Task: estimate the DFT (r2SCAN) result for monoclinic FrNa₂Be₆(BO₃)₅ (C2, #5).
Answer: electron mass (along b) 0.48 m_e, electron mass (at 5° from the normal to the ab plane) 0.56 m_e and electron mass (at 5° from a) 0.58 m_e